1. MnScTi4Se12 (P-31m): r2SCAN+rVV10 density 5.19 g/cm³, energy above competing phases 38 meV/atom, cohesive energy 4.54 eV/atom, states at Fermi level 0.17 per eV per atom
2. BaV3NS4 (P21): r2SCAN meta-GGA volume 21 Å³ per atom
3. ErCrCoSi2 (Cmme): r2SCAN meta-GGA energy of formation -0.6 eV per atom
4. ScNiPt (Pnma, orthorhombic): r2SCAN meta-GGA net moment 0.1 μB per atom
5. Bi2ZrO6 (P312, trigonal): G0W0 with spin-orbit coupling theoretical band gap 2.0 eV
6. Ca3MnAsF5 (R-3m): r2SCAN+U energy of formation -3.3 eV per atom
7. Pa2AsS (P4/mmm): r2SCAN meta-GGA (remark: the magnetic order is undecided) net moment 0.2 μB per atom
8. Ni3ZrO5 (P2_1/c, monoclinic): r2SCAN+U energy of formation -2.1 eV per atom
9. Mg4BAsSe4 (Pca2_1, orthorhombic): r2SCAN+rVV10 volume 19 Å³ per atom
10. WPN3 (P-6m2, hexagonal): r2SCAN+rVV10 bulk modulus 360 GPa
11. Ba3MoTc2O9 (P6_3/mmc, hexagonal): r2SCAN meta-GGA energy of formation -2.5 eV per atom
12. Cs4NaPbNS3 (P-1): r2SCAN meta-GGA density 3.72 g/cm³, energy above competing phases 110 meV/atom, cohesive energy 2.96 eV/atom
13. CaBiSiO4Cl (P2/c, monoclinic): r2SCAN+rVV10 net moment 0.0 μB per atom
14. KAcGe (Pnma, orthorhombic): r2SCAN meta-GGA net moment 0.0 μB per atom
15. Mn2Fe3Ge3 (Cmcm, orthorhombic): r2SCAN meta-GGA (remark: the magnetic order is undecided) net moment 1.7 μB per atom
16. InGaSe (I4/mmm, tetragonal): r2SCAN+rVV10 net moment 0.0 μB per atom